* bare Mo(110), reaction OctPO3H2 → C8H18O3P* + H* (by C-H scission; OctPO3H2 = octylphosphonic acid), 1.54 nm² cell: r2SCAN+rVV10 C–H separation at the saddle point for the bond that breaks 1.56 Å, lower bound on the magnitude of the imaginary vibrational frequency at the transition state 1119 cm^-1